low quartz (SiO₂), (C_O + Kᵢ) complex, ground-state configuration in each charge state
functional: DD-r2SCAN
remark: depends on the cell's size; not checked against measurements
pressure dependence of the (+1/0) level above EV, d(ET − EV)/dP: -77 meV/GPa
pressure coefficient of EC − ε(+1/0): 206 meV/GPa